Q: What does r2SCAN with HSE06 band edges give for arsenic replacing zinc in ordered Mg₀.₂₅Zn₀.₇₅Se (space group P4̄3m) (ordered alloy) (remark: such peaks were too low in GaN)?
A: The peak emission energy Eem for hole capture at charge 0 (if radiative) is 0.87 eV.

Q: What does r2SCAN with HSE06 band edges give for silver at an interstitial site in ceria (CeO₂) (space group Fm3̄m) (remark: a lower state may be missing; such peaks were too low in GaN)?
A: The emission peak energy for radiative electron capture in charge state +2 is 2.08 eV.

Task: estimate the r2SCAN+rVV10 with HSE06 band edges result for barium replacing molybdenum in 2H-MoSe₂ (remark: such peaks were too low in GaN).
Answer: peak emission energy Eem for hole capture at charge -2 (if radiative) 0.85 eV

Task: estimate the r2SCAN+rVV10 with HSE06 band edges result for Ru on Mg's site in MgZnSe2 (space group P-4m2) (an ordered alloy) (remark: such peaks were too low in GaN).
Answer: emission peak energy for radiative electron capture in charge state +2 1.85 eV

Q: What does r2SCAN+rVV10 with HSE06 band edges give for manganese at an interstitial site in ordered AlSb₀.₇₅As₀.₂₅ (space group P4̄3m) (ordered alloy) (remark: a lower state may be missing; such peaks were too low in GaN)?
A: The peak emission energy Eem for hole capture at charge +1 (if radiative) is 0.72 eV.

Task: estimate the r2SCAN with HSE06 band edges result for Pb on Al's site in GaAl7N8 (space group Cm) (an ordered alloy, on the 2a site with 4 N neighbours at a mean 1.90 Å) (remark: such peaks were too low in GaN; this method missed its lab check on levels).
Answer: peak emission energy Eem for hole capture at charge 0 (if radiative) 2.52 eV

Task: estimate the r2SCAN with HSE06 band edges result for manganese at an interstitial site in cubic perovskite O₃SrTi (remark: a lower state may be missing; such peaks were too low in GaN).
Answer: peak emission energy Eem for hole capture at charge +2 (if radiative) 1.84 eV

Task: estimate the r2SCAN with HSE06 band edges result for ruthenium replacing gallium in ordered Ga₀.₇₅Al₀.₂₅P (space group P4̄3m) (ordered alloy) (remark: such peaks were too low in GaN).
Answer: emission peak energy for radiative electron capture in charge state +1 1.14 eV

Task: estimate the r2SCAN with HSE06 band edges result for palladium at an interstitial site in cubic Dy₂O₃ (remark: a lower state may be missing; such peaks were too low in GaN).
Answer: peak emission energy Eem for hole capture at charge 0 (if radiative) 1.18 eV

Q: What does r2SCAN with HSE06 band edges give for phosphorus at an interstitial site in zircon-type O₄SiZr (remark: a lower state may be missing; such peaks were too low in GaN)?
A: The peak emission energy Eem for hole capture at charge -1 (if radiative) is 2.64 eV.

Q: What does r2SCAN with HSE06 band edges give for titanium at an interstitial site in ordered In₀.₂₅Al₀.₇₅As (space group P4̄3m) (ordered alloy) (remark: a lower state may be missing; such peaks were too low in GaN)?
A: The emission peak energy for radiative electron capture in charge state +2 is 1.34 eV.

Task: estimate the r2SCAN with HSE06 band edges + a polaron self-interaction correction result for calcium replacing hafnium in ordered Hf₀.₅Zr₀.₅O₂ (space group Cmmm) (remark: such peaks were too low in GaN).
Answer: emission peak energy for radiative electron capture in charge state -1 3.09 eV

Task: estimate the r2SCAN with HSE06 band edges result for palladium replacing aluminum in ordered Ga₀.₂₅Al₀.₇₅P (space group P4̄3m) (ordered alloy) (remark: such peaks were too low in GaN).
Answer: peak emission energy Eem for hole capture at charge -1 (if radiative) 0.99 eV

Q: What does r2SCAN with HSE06 band edges give for Ce on Ge's site in zinc-blende GeSi (space group F-43m) (remark: a charge may not be stable; not converged with the cell's size; such peaks were too low in GaN; not checked against measurements)?
A: The emission peak energy for radiative electron capture in charge state 0 is 0.48 eV.

Q: What does r2SCAN with HSE06 band edges give for Mo on C's site in Si2CN4 (space group Aea2) (remark: such peaks were too low in GaN)?
A: The peak emission energy Eem for hole capture at charge -1 (if radiative) is 1.76 eV.

Task: estimate the r2SCAN with HSE06 band edges result for cobalt replacing niobium in B-Nb₂O₅ (remark: a charge may not be stable; such peaks were too low in GaN; this method missed its lab check on levels).
Answer: emission peak energy for radiative electron capture in charge state -1 1.42 eV

Task: estimate the r2SCAN with HSE06 band edges result for cobalt at an interstitial site in C-type O₃Y₂ (remark: a lower state may be missing; such peaks were too low in GaN).
Answer: emission peak energy for radiative electron capture in charge state +2 1.52 eV

Q: What does r2SCAN with HSE06 band edges give for cobalt replacing aluminum in ordered In₀.₂₅Al₀.₇₅P (space group P4̄3m) (ordered alloy) (remark: such peaks were too low in GaN; this method missed its lab check on levels)?
A: The emission peak energy for radiative electron capture in charge state 0 is 1.37 eV.

Task: estimate the r2SCAN with HSE06 band edges result for Cd on B's site in cubic BAs (space group F-43m) (remark: not converged with the cell's size; such peaks were too low in GaN; this method missed its lab check on levels).
Answer: emission peak energy for radiative electron capture in charge state 0 1.06 eV

Q: What does r2SCAN+rVV10 with HSE06 band edges give for molybdenum at an interstitial site in ordered Ga₀.₅Al₀.₅Sb (space group P4̄m2) (ordered alloy) (remark: a lower state may be missing; such peaks were too low in GaN)?
A: The emission peak energy for radiative electron capture in charge state +1 is 0.52 eV.